Simulation summary

gas-phase ion-pair formation e⁻ + InCl2(OMe) → InCl(OMe)⁺ + Cl⁻ + e⁻ by PBE0-D3(BJ)//ωB97X-D3(BJ) (remark: not checked against measurements) => thermodynamic threshold (T = 0 K) 7.90 eV
tetragonal (P42/nmc) Hf0.5Zr0.5O2 with Lu on 6.25% of the cation sites and compensating vacancies on 1.56% of the O sites, clamped to the polar phase's (111) plane at -2% biaxial strain, in its own lowest orientation, one quasi-random Hf15Zr15Lu2O63 cell by LDA (remark: the same calculation in r2SCAN+rVV10 missed its lab check) => mean static relative permittivity at constant strain 34.5, static permittivity normal to the film at fixed strain, with its fourfold axis at about 55° to the film's normal 41.3, lowest principal clamped static permittivity ε^S 21.4, ε_2^S (static, ε_1^S ≤ ε_2^S ≤ ε_3^S, principal values) 32.9, largest principal low-frequency dielectric constant, clamped (fixed strain) 49.2
Si(110) with a full monolayer of H in on-top sites, band of the bend of SiH bonded to three Si (2 modes per cell) at the reacting site before the step Si-H* + HfCl4 → Si-HfCl3* + HCl, computational cell 1.3 nm² in area by PBEsol (remark: not checked against measurements) => infrared intensity I_⊥ (per cell, field perpendicular to the surface plane) 0.9 km/mol
Mn5 cluster adsorbed on monolayer WS2, lowest-energy geometry found, no chemical reaction with the support by rev-vdW-DF2 (remark: the same calculation in r2SCAN+rVV10 missed its lab check) => energy per atom to break the cluster up completely into isolated adatoms on the surface 1.20 eV, adatom detachment energy (one atom, final state an isolated adatom) 1.77 eV, cohesive energy per atom of the adsorbed cluster, including its bonding to the surface, vs. free atoms (positive = bound) 1.83 eV
rutile TiO2, (110) film at +1% biaxial strain, space group Imma by r²SCAN+rVV10 (remark: not checked against measurements; its symmetry isn't settled) => O character of the VBM 0.98, Ti contribution to the conduction band minimum 0.96
silicon carbide (SiC) (space group P6_3mc), (6,2) 2SSF on (0001), 4H stacking, Zhdanov indices ordered towards the Si face, with a fault periodicity of 50 Å by r2SCAN (remark: not checked against measurements) => calculated band gap of the perfect crystal 2.607 eV
CH3NCH2 adsorbed on Mo(321) by RPBE//rev-vdW-DF2 (remark: the same calculation in rev-vdW-DF2 missed its lab check) => adsorption energy (negative values indicate binding) -1.71 eV, E_form (ref. CH4(g), NH3(g), H2(g)) 1.61 eV
gas-phase reaction Ge(OSiMe3)4 → Ge(OSiMe3)3 + OSiMe3 by PBE0-D3(BJ) (remark: not checked against measurements) => BDE at 298 K 452.7 kJ mol⁻¹, entropy of reaction, ΔS_rxn (T = 298 K, P = 1 bar) 204 J/(mol K)
loss of CO from Ni(C2H4)(CO)3 to give Ni(C2H4)(CO)2 in the gas phase by B2GP-PLYP-D3(BJ)//ωB97X-D3(BJ) (remark: not checked against measurements) => bond strength (BDE, 0 K) 1.27 eV
platinum (Pt) (space group Fm-3m), freestanding 0.23-nm-thick (111)-oriented thin film, thickness 1 ML, temperature 300 K, current direction [1-21] by r²SCAN on rescaled PBEsol geometries (remark: not checked against measurements) => Sharvin conductance per width G_Sh/W at a Fermi-level offset of -0.2 eV 8.91 G₀/nm, Sharvin conductance per width G_Sh/W at a Fermi-level offset of -0.1 eV 8.09 G₀/nm, Sharvin conductance per width G_Sh/W at a Fermi-level offset of +0.1 eV 6.95 G₀/nm, Sharvin conductance per width G_Sh/W at a Fermi-level offset of +0.2 eV 6.17 G₀/nm
amorphous InGaZnO4 with a low mass density of 4.75 g cm⁻³, O atom (neighbours Ga at 1.81 Å (which has 4 O), Zn at 1.86 Å (3 O), Ga at 1.99 Å (3 O); 2.67 Å from the defect) at an O vacancy holding two H (charge 0; as two H on metals; the missing O was bonded to 1 Ga and 2 Zn; nearest metals Ga at 1.8 Å, Zn at 2.0 Å, Zn at 2.8 Å, In at 2.9 Å and Ga at 3.7 Å) by HSE06 on r²SCAN geometries (remark: such values missed their lab check; a learned potential made the glass) => ¹⁷O quadrupole coupling constant (C_Q) 5.48 MHz, EFG asymmetry parameter η 0.56
niobium arsenide (NbAs) (space group I4_1md), freestanding 1.18-nm-thick (001)-oriented thin film, 8-atomic-layer slab, asymmetric termination, ordered O adsorption on the Nb-terminated top side at a coverage of 8.3 × 10¹⁴ atoms/cm² by PBEsol + non-self-consistent spin-orbit coupling on rescaled r²SCAN geometries => density of states at the Fermi energy per conductor atom 0.327 states/(eV atom)